With r²SCAN, we obtain for the point defect Ce_Al in YAG (Y3Al5O12) (Ia-3d, No. 230) (on the 16a site with 6 O neighbours at a mean 1.92 Å) a nearest-neighbour Ce–O distance, charge state +1 of 2.19 Å, an off-centre displacement of the Ce atom at charge +1 of 0.01 Å, a nearest-neighbour Ce–O distance, charge state 0 of 2.26 Å and an off-centre displacement of the Ce atom at charge 0 of 0.00 Å.
Calculations on Ce on Hf's site in HfZrO4 (Cmmm) with HSE yield a nearest-neighbour Ce–O distance, charge state 0 of 2.19 Å, an off-centre displacement of the Ce atom at charge 0 of 0.00 Å, a nearest-neighbour Ce–O distance, charge state -1 of 2.27 Å and an off-centre displacement of the Ce atom at charge -1 of 0.00 Å.
With r²SCAN, we obtain for the point defect Ce_Ga in α-Ga2O3 (R-3c, No. 167) (remark: this charge state isn't settled) a nearest-neighbour Ce–O distance, charge state 0 of 2.15 Å and an off-centre displacement of the Ce atom at charge 0 of 0.38 Å.